First-principles data

[GFN1-xTB (tight binding)] CuPt-ordered Ga2PAs in R3m, -0.5% biaxial strain in the (0001) plane: strain energy = 0.545 meV per atom, average in-plane stress (tensile positive) = -0.733 GPa
[GGA-PBEsol] In6P4SbAs in Cm, (010) in-plane biaxial strain of -1.5%: strain energy = 4.445 meV per atom, average in-plane stress (tensile positive) = -1.749 GPa
[GGA-PBEsol] PbBiO2F in P2_1/m, uniaxial strain ∥ [001]: -0.75%: strain energy = 0.128 meV per atom, uniaxial tensile stress (negative in compression) = -0.304 GPa
[DFT-LDA] CaZn3SeTe3 in R3m, -0.8% biaxial strain in the (0001) plane: strain energy = 1.051 meV per atom, average in-plane stress (tensile positive) = -0.738 GPa
[PET-OMat-S+D3(BJ) (machine-learned potential)] ordered Rb0.5K0.5SbS2 in C2, (001) in-plane biaxial strain of +1.6%: strain energy = 1.704 meV per atom, average in-plane stress (tensile positive) = 0.541 GPa
[r²SCAN] M-type LuTaO4 in C2/c, -1.6% biaxial strain in the (001) plane: strain energy = 5.301 meV per atom, average in-plane stress (tensile positive) = -4.602 GPa
[PET-OMAD-S+D3(BJ) (machine-learned potential)] Ba2La4SO7 in R3m, (0001) in-plane biaxial strain of +4.5%: strain energy = 20.50 meV per atom, average in-plane stress (tensile positive) = 3.494 GPa
[rVV10] GeZr2S3Se3 in P3m1, +1.5% biaxial strain in the (10-10) plane: strain energy = 2.255 meV per atom, average in-plane stress (tensile positive) = 1.004 GPa
[r²SCAN] CdO in Fm-3m, -0.8% biaxial strain in the (001) plane: strain energy = 1.180 meV per atom, average in-plane stress (tensile positive) = -1.855 GPa, DOS within ~0.2 eV of EF = 0.041 states/eV per atom
[r²SCAN] 2H-CuAlO2, +1.6% (10-10) biaxial strain, out-of-plane dimension fixed: strain energy = 8.278 meV per atom, average in-plane stress (tensile positive) = 8.043 GPa
[MACE-MPA-0+D3(BJ) (machine-learned potential)] ordered Ba0.5Sr0.25Ca0.25O in P2/m, [100]–[010] shear strain: +5.4%: strain energy = 7.687 meV per atom, shearing stress = 2.490 GPa
[r²SCAN] Al2O3 in R3m, (10-10) in-plane biaxial strain of +1.2%: strain energy = 2.783 meV per atom, average in-plane stress (tensile positive) = 4.418 GPa
[r²SCAN] Pb4SnTe5 in R-3m, (0001) in-plane biaxial strain of -1%: strain energy = 1.391 meV per atom, average in-plane stress (tensile positive) = -0.654 GPa
[r²SCAN] ordered CuIn0.5Ga0.5Se2 in I-4, uniaxial strain ∥ [110]: +2%: strain energy = 2.103 meV per atom, uniaxial tensile stress (negative in compression) = 1.446 GPa
[GGA-PBEsol] B6P2AsSb3 in P3m1, (10-10) in-plane biaxial strain of -1.6%: strain energy = 7.789 meV per atom, average in-plane stress (tensile positive) = -5.441 GPa
[MACE-MPA-0 (machine-learned potential)] FeB-type TiSi in Pnma, -1% biaxial strain in the (001) plane: strain energy = 2.853 meV per atom, average in-plane stress (tensile positive) = -3.141 GPa